Computed values

According to harmonic transition-state theory on optB88-vdW//rev-vdW-DF2, the reaction CN* → C* + N* on Mo(111) (remark: the same calculation in rev-vdW-DF2 missed its lab check on barriers) has a log10 of the forward rate constant in s⁻¹ (200 °C) of 5.0, a log10 of the forward rate constant in s⁻¹ (300 °C) of 6.4, a log10 of the forward rate constant in s⁻¹ (400 °C) of 7.4 and a log10 of the backward rate constant in s⁻¹ (300 °C, per site at unit coverages) of 4.5. At the r²SCAN-D4//ωB97X-D3(BJ) level, the reactant complex of the gas-phase ligand exchange Rh(C2H4)2Cp + Al(CH3)3 → Rh(C2H4)2(CH3) + Al(CH3)2Cp (S = 0) (remark: not checked against measurements) shows an enthalpy at 298 K relative to the separated reactants of -37.9 kJ/mol.